crystal	case	functional	remark	thermodynamically stable charge state across the entire band gap of Ge [e]
an O vacancy near the interface of SiO2 on Ge(001)	4.0 Å into the amorphous SiO2 from interface 2, at a site bonded to 2 Si	hybrid DFT (HSE06)	one site in one model; shallow levels aren't counted	0.00